Computed values

With transition-state theory on HSE06-D3(BJ)//r²SCAN+rVV10, we obtain for the reaction Ru(tmm)(CO)3 → Ru(tmm)(CO)2* + CO (Ru(tmm)(CO)3 = tricarbonyl(trimethylenemethane)ruthenium) at a full inhibitor layer of pyridine (bound by pyridine → C5H4N* + H*; 2.0 per nm²) on model native oxide of Mo: a-MoO3, 4.1 OH nm⁻² (surface cell area 1.46 nm², p = 10 Pa) (remark: not checked against measurements; a structure isn't fully relaxed; its electronic state is in doubt; one patch of a glass that a learned potential made; with estimated vibrations) an Arrhenius activation energy at 250 °C, relative to the adsorbed state of 1.83 eV and a log10(k/s⁻¹) from the adsorbed state at 250 °C of -3.6.
Calculations on the reaction [C2H4S2]H* + Hf(NMe2)4 → [C2H4S2]Hf(NMe2)3* + HNMe2 (Hf(NMe2)4 = tetrakis(dimethylamido)hafnium) at a full inhibitor layer of 1,2-ethanedithiol (bound by ethanedithiol → C2H5S2* + ½ H2; 3.2 per nm²), less one molecule per cell, on clean Ru(0001) (surface cell area 1.57 nm², p = 10 Pa) with transition-state theory on optB88-vdW//r²SCAN+rVV10 (remark: not checked against measurements; with estimated vibrations) yield an Arrhenius activation energy at 250 °C, relative to the adsorbed state of 0.14 eV, a log10(k/s⁻¹) from the adsorbed state at 250 °C of 7.3, a common logarithm of the rate coefficient for the reverse process (per second) at 250 °C of 1.5, an Arrhenius activation energy for desorption of the gaseous product at 250 °C of 0.70 eV, a log10 of the rate coefficient for desorption of the gaseous product in s⁻¹ at 250 °C of 11.3 and a log10 of the reactive sticking probability at 250 °C of -0.7.
With transition-state theory on rev-vdW-DF2//r²SCAN+rVV10, we obtain for the reaction RuCp2 → C10H9Ru* + H* (by C-H scission; RuCp2 = bis(cyclopentadienyl)ruthenium) on bare TiC(100) (1.21 nm² cell, gas at 10 Pa) (remark: this method missed its lab check on sticking probabilities) an Arrhenius activation energy at 250 °C, relative to the adsorbed state of 0.82 eV, a log10(k/s⁻¹) from the adsorbed state at 250 °C of 4.3, a common logarithm of the rate coefficient for the reverse process (per second) at 250 °C of -1.7 and a log10 of the gross forward rate per site in s⁻¹ at 250 °C, not corrected for the reverse reaction of -2.9.
With transition-state theory on optB88-vdW//r²SCAN+rVV10, we obtain for the reaction O-H* + RuCp2 → O-Ru(C5H5)* + CpH (RuCp2 = bis(cyclopentadienyl)ruthenium) on amorphous Si2N2O with 1.7 NH2, 3.4 OH and 3.4 NH per nm² (1.18 nm² cell, gas at 10 Pa) (remark: r2SCAN+rVV10 missed its lab check on sticking probabilities; its edge-sharing tetrahedra may be unusually reactive; one patch of a glass that a learned potential made; the slab has a lower form) an Arrhenius activation energy at 250 °C, relative to the adsorbed state of 2.02 eV, a log10(k/s⁻¹) from the adsorbed state at 250 °C of -7.0, a common logarithm of the rate coefficient for the reverse process (per second) at 250 °C of 6.2 and a log10 of the gross forward rate per site in s⁻¹ at 250 °C, not corrected for the reverse reaction of -11.9.
With transition-state theory on HSE06-D3(BJ)//r²SCAN+rVV10, we obtain for the reaction O-H* + HfCl4 → O-HfCl3* + HCl at a full inhibitor layer of 1,2,4-triazole (bound by triazole + OH* → C2H2N3* + H2O; 4.2 per nm²), less one molecule per cell, on amorphous HfO2 surface with an OH density of 6.7 nm⁻² (surface cell area 1.19 nm², p = 10 Pa) (remark: not checked against measurements; an unconfirmed saddle; one patch of a glass that a learned potential made; with estimated vibrations) an Arrhenius activation energy at 250 °C, relative to the adsorbed state of 1.25 eV, a log10(k/s⁻¹) from the adsorbed state at 250 °C of 1.1 and a log10 of the reactive sticking probability at 250 °C of -1.9.
With transition-state theory on optB88-vdW//r²SCAN+rVV10, we obtain for the reaction Ru(chd)(CO)2* + H2 → Ru(chd)(CO)2(H2) (which leaves the surface) on Ru(chd)(CO)3-dosed a-Al2O3, 7.2 OH/nm², i.e. Ru(chd)(CO)3 → Ru(chd)(CO)2* + CO (surface cell area 1.11 nm², p = 10 Pa) (remark: not checked against measurements; one patch of a glass that a learned potential made; the saddle may be that of another motion; the slab has a lower form) an Arrhenius activation energy at 250 °C, relative to the adsorbed state of 0.68 eV, a log10(k/s⁻¹) from the adsorbed state at 250 °C of 5.9, a common logarithm of the rate coefficient for the reverse process (per second) at 250 °C of 9.2 and a log10 of the reactive sticking probability at 250 °C of -7.3.
With transition-state theory on rev-vdW-DF2//r²SCAN+rVV10, we obtain for the reaction [C6H6N]* + MoO2Cl2 → Cl* + [C6H6N]MoO2Cl at a full inhibitor layer of aniline (bound by aniline + OH* → C6H6N* + H2O; 3.3 per nm²) on hydroxylated hexagonal La2O3(0001) (10.0 OH/nm²) (surface cell area 1.20 nm², p = 10 Pa) (remark: not checked against measurements; from a constrained structure, not a true saddle; the constraint may raise the top; the slab has a lower form; the surface has many forms, and lower ones may exist; with estimated vibrations) an Arrhenius activation energy at 400 °C, relative to the adsorbed state of 0.55 eV, a log10(k/s⁻¹) from the adsorbed state at 400 °C of 7.2 and a log10 of the reactive sticking probability at 400 °C of -5.5.
Calculations on the reaction Mo(cht)(CO)3 → Mo(cht)(CO)2* + CO* (Mo(cht)(CO)3 = tricarbonyl(cycloheptatriene)molybdenum) on clean Co(0001) (surface cell area 0.84 nm², p = 10 Pa) with transition-state theory on rev-vdW-DF2//r²SCAN+rVV10 (remark: this method missed its lab check on sticking probabilities) yield an Arrhenius activation energy at 250 °C, relative to the adsorbed state of 0.23 eV, a log10(k/s⁻¹) from the adsorbed state at 250 °C of 10.8, a common logarithm of the rate coefficient for the reverse process (per second) at 250 °C of 3.5 and a log10 of the reactive sticking probability at 250 °C of 0.0.
With transition-state theory on optB88-vdW//r²SCAN+rVV10, we obtain for the reaction pyridine → C5H4N* + H* (by C-H scission, on the surface's metal atoms) on pristine cubic TaN(100), distorted (surface cell area 1.54 nm², p = 10 Pa) (remark: r2SCAN+rVV10 missed its lab check on sticking probabilities; a structure isn't fully relaxed; its electronic state is in doubt; the ideal slab's distortion is peculiar to this cell) an Arrhenius activation energy at 250 °C, relative to the adsorbed state of 1.14 eV, a log10(k/s⁻¹) from the adsorbed state at 250 °C of 3.2, a common logarithm of the rate coefficient for the reverse process (per second) at 250 °C of 0.2 and a log10 of the reactive sticking probability at 250 °C of 0.0.
Calculations on the reaction Mo(CO)6 → Mo(CO)5* + CO* at a full inhibitor layer of ethanol (bound by EtOH → C2H5O* + ½ H2; 6.7 per nm²) on bare TiN(100) (1.78 nm² cell, gas at 10 Pa) with transition-state theory on rev-vdW-DF2//r²SCAN+rVV10 (remark: not checked against measurements; from a constrained structure, not a true saddle; its electronic state is in doubt; with estimated vibrations) yield an Arrhenius activation energy at 250 °C, relative to the adsorbed state of 1.97 eV, a log10(k/s⁻¹) from the adsorbed state at 250 °C of -8.4 and a log10 of the gross forward rate per site in s⁻¹ at 250 °C, not corrected for the reverse reaction of -19.1.
With transition-state theory on rev-vdW-DF2//r²SCAN+rVV10, we obtain for the reaction Ru(acac)3 → Ru(acac)2* + acac* (Ru(acac)3 = tris(acetylacetonato)ruthenium) on bare Pt(111) (1.67 nm² cell, gas at 10 Pa) (remark: this method missed its lab check on sticking probabilities; a higher saddle may lie on the way; its electronic state is in doubt; the adsorbed molecule has a nearly broken bond; the saddle may be that of another motion) an Arrhenius activation energy at 250 °C, relative to the adsorbed state of 0.86 eV, a log10(k/s⁻¹) from the adsorbed state at 250 °C of 3.9 and a log10 of the gross forward rate per site in s⁻¹ at 250 °C, not corrected for the reverse reaction of 3.7.
With transition-state theory on optB88-vdW//r²SCAN+rVV10, we obtain for the reaction C10H23Si* + H2 → C10H24Si + H* at a full inhibitor layer of (dimethylamino)dimethyl(octyl)silane (bound by SiMe2(nOct)(NMe2) + H* → SiC10H23* + C2H7N; 2.8 per nm²) on amorphous SiO2 surface with an OH density of 4.1 nm⁻² (surface cell area 1.45 nm², p = 10 Pa) (remark: r2SCAN+rVV10 missed its lab check on layers' densities and losses; crowded by its periodic images; one patch of a glass that a learned potential made; the reference surface relaxed to a lower form; the slab has a lower form) an Arrhenius activation energy at 250 °C, relative to the adsorbed state of 2.42 eV, a log10(k/s⁻¹) from the adsorbed state at 250 °C of -12.4, a common logarithm of the rate coefficient for the reverse process (per second) at 250 °C of -1.6 and a log10 of the reactive sticking probability at 250 °C of -26.2.
With transition-state theory on rev-vdW-DF2//r²SCAN+rVV10, we obtain for the reaction RuO4 → RuO3* + O* on clean Rh(111) (surface cell area 0.99 nm², p = 10 Pa) (remark: this method missed its lab check on sticking probabilities; a bond of the adsorbed molecule is much longer than in the gas; a higher saddle may lie on the way; a lower path may exist; its electronic state is in doubt; r2SCAN+rVV10's magnetism here may be an artefact) an Arrhenius activation energy at 250 °C, relative to the adsorbed state of 0.03 eV and a log10(k/s⁻¹) from the adsorbed state at 250 °C of 12.4.
Calculations on the reaction [C4H9S]* + HfCp2Me2 → Me* + [C4H9S]Hf(C5H5)2Me (HfCp2Me2 = bis(cyclopentadienyl)dimethylhafnium) at a full inhibitor layer of butanethiol (bound by BuSH → C4H9S* + ½ H2; 6.1 per nm²), less one molecule per cell, on clean Cu(111) (surface cell area 1.48 nm², p = 10 Pa) with transition-state theory on optB88-vdW//r²SCAN+rVV10 (remark: not checked against measurements; a structure isn't fully relaxed; from a constrained structure, not a true saddle; with estimated vibrations) yield an Arrhenius activation energy at 250 °C, relative to the adsorbed state of 3.93 eV, a log10(k/s⁻¹) from the adsorbed state at 250 °C of -25.9 and a log10 of the reactive sticking probability at 250 °C of -37.0.
Calculations on the reaction [C4H9S]* + TaCl5 → Cl* + [C4H9S]TaCl4 at a full inhibitor layer of butanethiol (bound by BuSH → C4H9S* + ½ H2; 6.1 per nm²), less one molecule per cell, on clean W(110) (surface cell area 1.48 nm², p = 10 Pa) with transition-state theory on rev-vdW-DF2//r²SCAN+rVV10 (remark: not checked against measurements; from a constrained structure, not a true saddle; other bonds change too; the adsorbed precursor is ionized, so this holds only at about one per cell; the reference layer relaxed to a lower form; the top may be a constrained point on the way into the layer; with estimated vibrations) yield an Arrhenius activation energy at 400 °C, relative to the adsorbed state of 1.25 eV and a log10(k/s⁻¹) from the adsorbed state at 400 °C of 3.0.
Calculations on the reaction O-H* + HfCl4 → O-HfCl3* + HCl at a full inhibitor layer of trimethoxy(propyl)silane (bound by Si(nPr)(OMe)3 + H* → SiC5H13O2* + CH4O; 2.0 per nm²) on amorphous WO3 with 4.1 OH/nm² (model of the native oxide on W) (surface cell area 1.46 nm², p = 10 Pa) with transition-state theory on HSE06-D3(BJ)//r²SCAN+rVV10 (remark: not checked against measurements; a higher saddle may lie on the way; an unconfirmed saddle; one patch of a glass that a learned potential made; with estimated vibrations) yield an Arrhenius activation energy at 250 °C, relative to the adsorbed state of 1.21 eV, a log10(k/s⁻¹) from the adsorbed state at 250 °C of 1.4, a common logarithm of the rate coefficient for the reverse process (per second) at 250 °C of 3.9 and a log10 of the reactive sticking probability at 250 °C of -7.6.